r²SCAN run on Na3Np3HfS8 in R-3m, No. 166 finished: site moments (Np) = 3.63 μB, site moments (Hf) = 0.05 μB
r2SCAN+U run on CsGaCrF6 in Imma finished: electron mass (along b) = 0.76 m_e, electron mass (along c) = 0.88 m_e, electron mass (along a) = 1.3 m_e
r²SCAN run on Na7O2I3 in I4/mmm, No. 139 finished: mean Bader charge (Na) = 0.85 e, mean Bader charge (O) = -1.62 e, mean Bader charge (I) = -0.89 e
HSE06 run on pyrite-type nickel difluoride finished: calculated band gap = 5.92 eV; vs measured: NiF2 (P42/mnm): band gap = 9.0 eV
r²SCAN run on CaLaAl2Si2 in P-3m1 finished: reflectance (450 nm) = 42 %, reflectance (550 nm) = 41 %, reflectance (633 nm) = 47 %, reflectance (650 nm) = 46 %
r2SCAN shifted to the HSE06 gap run on Ba2CrH7 in C2/c, No. 15 finished: refractive index at 589 nm (at 12° from c) = 1.97, refractive index at 589 nm (along b) = 1.97, refractive index at 589 nm (at 12° from a) = 2.00
r2SCAN+rVV10 shifted to the HSE06 gap run on Sr2Sb in P4/nmm, No. 129 finished: calculated onset above band gap = 0.57 eV, onset of direct absorption at 10 per μm = 1.08 eV, direct absorption at 589 nm = 26 per μm, efficiency of an ideal solar cell 0.5 μm thick by direct absorption = 7.4 %
r²SCAN run on Fe2Pd8Cu in C2/m, No. 12 finished: plasma frequency = 4.25 eV, rms Fermi velocity = 3.99 ×10⁵ m/s, resistivity times mean free path = 15.6 ×10⁻¹⁶ Ω m², lowest plasma frequency = 3.91 eV, highest plasma frequency = 4.77 eV, resistivity times mean free path along best axis = 13.8 ×10⁻¹⁶ Ω m²
r2SCAN shifted to the HSE06 gap run on NaRuF6 in R-3, No. 148 finished: onset of direct absorption at 1 per μm = 3.88 eV, calculated onset above band gap = 0.08 eV, onset of direct absorption at 10 per μm = 3.98 eV, direct absorption at 589 nm = 0.00 per μm, efficiency of an ideal solar cell 0.5 μm thick by direct absorption = 0.1 %
r2SCAN shifted to the HSE06 gap run on Sr2Cu3O4Cl2 in I4/mmm, No. 139 finished: calculated onset above band gap = 1.12 eV, onset of direct absorption at 10 per μm = 3.59 eV, direct absorption at 589 nm = 0.00 per μm, efficiency of an ideal solar cell 0.5 μm thick by direct absorption = 0.6 %
r2SCAN+rVV10 run on Cm2Br5 in P21/m, No. 11 finished: hole mass (along b) = 1.4 m_e, hole mass (along a) = 1.7 m_e
r2SCAN shifted to the HSE06 gap run on Ba3Ca3Cr2N8 in P212121, No. 19 finished: calculated onset above band gap = 0.06 eV, onset of direct absorption at 10 per μm = 2.91 eV, direct absorption at 589 nm = 0.00 per μm, efficiency of an ideal solar cell 0.5 μm thick by direct absorption = 8.9 %
r²SCAN run on Sc2NiPt3Ga2 in P3m1, No. 156 finished: states at Fermi level with spin-orbit coupling = 0.58 per eV per atom
r2SCAN+rVV10 run on Cs6H4S in Cmcm finished: electrons per atom (filled shells, Cs 5p) = 6.0, band centre from the valence band top (filled shells, Cs 5p) = -8.50 eV, electrons per atom (filled shells, H 1s) = 1.6, band centre from the valence band top (filled shells, H 1s) = -0.78 eV, electrons per atom (filled shells, S 3p) = 5.4, band centre from the valence band top (filled shells, S 3p) = -0.25 eV
r²SCAN run on PdPtAl3 in P3m1 finished: unscreened plasma energy of free electrons = 5.59 eV, least unscreened plasma energy over polarisations = 4.47 eV, lowest plasmon = 17.34 eV, sunlight absorbed by an opaque piece = 46 %, daylight through a 10 nm film = 28 %, width of hyperbolic range = 0.00 eV
r2SCAN+U run on Ba3MnFe2O8 in P-3m1, No. 164 finished: volume = 14.8 Å³/atom